At the DFT (r2SCAN) level, orthorhombic Ca3SiO [Imma] ((010) in-plane biaxial strain of -4.5%, no out-of-plane cell relaxation) shows a mean NN distance of 2.433 Å, a shortest Si–X distance (X in the first shell) of 3.048 Å and a longest center-to-vertex distance in the Si coordination polyhedron of 3.356 Å.
At the DFT (r2SCAN) level, tetragonal AgCdSeF [P4/nmm] (in the unit cell of AgPbSeF) shows a mean NN distance of 2.641 Å and a Cd-site bond length averaged over the 4 nearest neighbours of 2.428 Å.
According to DFT (r2SCAN), tetragonal NiIn4Ag [P4/mmm] ((001) in-plane biaxial strain of +1.5%, no out-of-plane cell relaxation) has a mean NN distance of 2.908 Å, a shortest Ag–X distance (X in the first shell) of 3.073 Å and a longest center-to-vertex distance in the Ag coordination polyhedron of 3.164 Å.
At the DFT-PBEsol level, tetragonal Ti2CrN3 [I4/mmm] ((001) in-plane biaxial strain of -2.25%, no out-of-plane cell relaxation) shows a mean NN distance of 2.012 Å, a shortest Ti–X distance (X in the first shell) of 1.981 Å and a longest center-to-vertex distance in the Ti coordination polyhedron of 2.169 Å.
At the DFT (r2SCAN) level, rock-salt CeN ((111) in-plane biaxial strain of +1%, no out-of-plane cell relaxation) shows a mean NN distance of 2.535 Å, a shortest N–X distance (X in the first shell) of 2.535 Å and a longest center-to-vertex distance in the N coordination polyhedron of 2.535 Å.
At the DFT (r2SCAN) level, orthorhombic Mg5Ag6Al [Immm] (in the unit cell of Mg5Ag6In) shows a mean NN distance of 2.820 Å and an Al-site bond length averaged over the 14 nearest neighbours of 3.033 Å.
According to DFT (r2SCAN), BaGa2Se4 [Cccm] (+2.25% biaxial strain in the (010) plane, other dimensions held) has a mean NN distance of 2.575 Å, a shortest Ba–X distance (X in the first shell) of 3.452 Å and a longest center-to-vertex distance in the Ba coordination polyhedron of 3.456 Å.
According to HSE06+D3, monoclinic ScOI [C2/m] ((100) in-plane biaxial strain of -3%, no out-of-plane cell relaxation) has a mean NN distance of 2.378 Å, a shortest I–X distance (X in the first shell) of 2.871 Å and a longest center-to-vertex distance in the I coordination polyhedron of 4.268 Å.
At the DFT (r2SCAN) level, hexagonal W2AlC [P6_3/mmc] (shear strain of +3.38% between the [11-20] and [0001] directions) shows a mean NN distance of 2.266 Å, a shortest Al–X distance (X in the first shell) of 2.725 Å and a longest center-to-vertex distance in the Al coordination polyhedron of 2.983 Å.
At the DFT (r2SCAN) level, orthorhombic In4Sb3Se [Pmm2] (in the unit cell of Sc4Sb3Se) shows a mean NN distance of 2.899 Å and an In-site bond length averaged over the 6 nearest neighbours of 2.919 Å.
According to DFT (r2SCAN), alpha-Cr (shear strain of +4.5% between the [001] and [110] directions) has a mean NN distance of 2.390 Å, a shortest Cr–X distance (X in the first shell) of 2.390 Å and a longest center-to-vertex distance in the Cr coordination polyhedron of 2.494 Å.
According to DFT (r2SCAN), cubic NbNi2 [Fd-3m] ((001) in-plane biaxial strain of +1.6%, no out-of-plane cell relaxation) has a mean NN distance of 2.532 Å, a shortest Ni–X distance (X in the first shell) of 2.399 Å and a longest center-to-vertex distance in the Ni coordination polyhedron of 2.418 Å.
According to DFT-PBEsol, C15 ZrFe2 [Fd-3m] ((001) in-plane biaxial strain of -1.5%, no out-of-plane cell relaxation) has a mean NN distance of 2.549 Å, a shortest Fe–X distance (X in the first shell) of 2.409 Å and a longest center-to-vertex distance in the Fe coordination polyhedron of 2.428 Å.
At the DFT-PBEsol level, trigonal BaTiSe3 [P3m1] (shear strain of +1.5% between the [0001] and [11-20] directions) shows a mean NN distance of 2.688 Å, a shortest Ba–X distance (X in the first shell) of 3.121 Å and a longest center-to-vertex distance in the Ba coordination polyhedron of 3.380 Å.
At the DFT (r2SCAN) level, orthorhombic Ta3B4 [Immm] ((001) in-plane biaxial strain of +2.4%, no out-of-plane cell relaxation) shows a mean NN distance of 2.090 Å, a shortest Ta–X distance (X in the first shell) of 2.387 Å and a longest center-to-vertex distance in the Ta coordination polyhedron of 2.541 Å.
According to DFT-PBEsol, CaPr2Sc2O7 [I4/mmm] (on the lattice of SrPr2Sc2O7) has a mean NN distance of 2.140 Å and a Ca-site bond length averaged over the 12 nearest neighbours of 2.949 Å.